crystal	symmetry	functional	E_f [eV per atom]
HgCdSe2	P-4m2	r2SCAN+rVV10	-0.47